Computed values

Calculations on yttrium thiophosphate (space group #142) with DFT (r2SCAN) yield an electron effective mass of 1.90 electron masses.

With DFT (r2SCAN), we obtain for Y2RhPt (space group #225) a permittivity at 633 nm (ε1) of -5.2 and a permittivity at 633 nm (ε2) of 8.2.

Calculations on CaMnF5 (space group C2/c) with r²SCAN+U yield an electron density of states mass of 9.6 m_e, an effective density of conduction states at 300 K of 7.4e+20 per cm³, a distance to the next conduction band of its spin of 2.04 eV, a hole mass of 4.1 m_e, a hole density of states mass of 8.3 m_e and an effective density of valence states at 300 K of 6e+20 per cm³.

Calculations on RbAgPbCl6 (space group #149) with r²SCAN+rVV10 yield an electron effective mass of 1.90 electron masses.

With r²SCAN+rVV10 shifted to the HSE06 gap, we obtain for C2H6PONSCl2 (space group #2) a refractive index at long wavelengths of 1.76, an electronic permittivity of 3.08, a refractive index at 589 nm of 1.79, a birefringence at long wavelengths of 0.098, a birefringence at 589 nm of 0.110 and a Abbe number of 35.

With DFT (r2SCAN), we obtain for IrN2 (space group P21/c) a shear modulus of 226 GPa, a Young's modulus of 562 GPa, a Poisson ratio of 0.25, a density of 13.3 g/cm³, a hydrostatic bulk modulus of 365 GPa and a universal anisotropy index of 0.77. In the lab, IrN2 (P21/c) shows a bulk modulus of 428 GPa.

Calculations on Sc2Cr4Ga3C3 (space group C2/c) with DFT (r2SCAN) yield a mean Bader charge (Sc) of 1.62 e, a mean Bader charge (Cr) of 0.96 e, a mean Bader charge (Ga) of -0.68 e and a mean Bader charge (C) of -1.67 e.

With DFT (r2SCAN), we obtain for EuAu5Ga (space group #119) a formation energy of -0.46 eV per atom.

Calculations on Y2Pd3AuSn4 (space group P-4m2) with DFT (r2SCAN) yield a states at the Fermi level per eV per atom of its element (Y 4d) of 0.67, a states at the Fermi level per eV per atom of its element (Pd 4d) of 0.21, a states at the Fermi level per eV per atom of its element (Au 5d) of 0.10, a states at the Fermi level per eV per atom of its element (Sn 5s) of 0.064 and a states at the Fermi level per eV per atom of its element (Sn 5p) of 0.35.

With r²SCAN+rVV10 shifted to the HSE06 gap, we obtain for C8H6CuN8 (space group #15) a refractive index at long wavelengths of 1.69, an electronic permittivity of 2.86, a refractive index at 589 nm of 1.72, a birefringence at long wavelengths of 0.143, a birefringence at 589 nm of 0.151 and a Abbe number of 31.

Calculations on C6H5O7PSSn2 (space group #2) with r²SCAN+rVV10 yield an electron mass within layers of 2.5 m_e, an electron density of states mass of 5.2 m_e, an effective density of conduction states at 300 K of 3e+20 per cm³, a distance to the next conduction band of 0.12 eV, a hole mass of 4.0 m_e and a hole mass within layers of 3.4 m_e.

With DFT (r2SCAN), we obtain for BaPt3Al5 (space group #63) an interband ε2 (3 eV) of 9.1 and an interband ε2 (5 eV) of 5.7.